First-principles data

crystal, symmetry, functional, reflectance dip wavelength [nm], reflectivity at the bottom of the spectral dip [%]
CaYMgAg, P4mm, r²SCAN, 510, 44